Calculated properties

## gas-phase bond fission of AsF2Br yielding AsFBr + F
PBE0-D3(BJ)//ωB97X-D3(BJ) results
remark: not checked against measurements
0 K bond dissociation energy: 4.55 eV

## gas-phase dissociation Ni(CO)3(PMe3) → Ni(CO)3 + PMe3
r2SCAN-D4//ωB97X-D3(BJ) results
remark: not checked against measurements
0 K bond dissociation energy: 1.65 eV

## gas-phase dissociation SiCl2(OtBu) → SiCl2 + OtBu
B2GP-PLYP-D3(BJ)//ωB97X-D3(BJ) results
remark: not checked against measurements
0 K bond dissociation energy: 3.23 eV

## gas-phase dissociation Zr(OMe)4(OH2) → Zr(OMe)4 + H2O
PBE0-D3(BJ)//ωB97X-D3(BJ) results
remark: not checked against measurements
0 K bond dissociation energy: 0.34 eV

## the gas-phase dissociation AsH(NHMe)2 → AsH(NHMe) + NHMe
B2GP-PLYP-D3(BJ)//ωB97X-D3(BJ) results
remark: not checked against measurements
0 K bond dissociation energy: 2.57 eV

## gas-phase dissociation Ru(CO)(CNMe) → Ru(CNMe) + CO, CNMe: methyl isocyanide
PBE0-D3(BJ)//ωB97X-D3(BJ) results
remark: not checked against measurements; a ground state's spin is unsure
0 K bond dissociation energy: 2.03 eV

## gas-phase bond fission of CH2CN yielding CH2C + N, parent molecule: cyanomethyl radical
r2SCAN-D4//ωB97X-D3(BJ) results
remark: not checked against measurements
0 K bond dissociation energy: 6.69 eV

## loss of PH3 from LaCl3(PH3) to give LaCl3 in the gas phase
CCSD(T)//ωB97X-D3(BJ) results
remark: not checked against measurements
0 K bond dissociation energy: 0.66 eV